Rh7Tl [Fm-3m] was studied in hybrid DFT (HSE06), where its calculated band gap equals 0.00 eV.

SnZrO3 [Amm2] (+0.5% biaxial strain in the (010) plane) was studied in GLLB-SC, where its calculated band gap equals 3.69 eV.

Within r2SCANh, EuFCl [P4/nmm] (+2% uniaxial strain along [001]) is found to have a highest spin moment of any atom of 6.624 Bohr magnetons.

Pb2Mg2SnSe5 [R3m] was studied in PET-MAD-S 1.6 (machine-learned potential), where its modulus of rigidity (Hill average) equals 28.58 GPa, its polycrystalline Young's modulus (Hill) equals 72.95 GPa, its C11 equals 85.76 GPa, its C12 equals 34.41 GPa, its C13 equals 39.40 GPa and its C33 equals 91.53 GPa.